First-principles data

When an O atom (bonded to 1 In, 1 Ga and 1 Zn at 1.83 to 2.05 Å) in a-InGaZnO₄ cooled at a rate of 3 × 10¹² K/s (defect-free, quenched sample 3) is calculated with LAK on r2SCAN geometries (remark: such values missed their lab check; a learned potential made the glass), the quadrupole coupling C_Q of ¹⁷O is 5.52 MHz.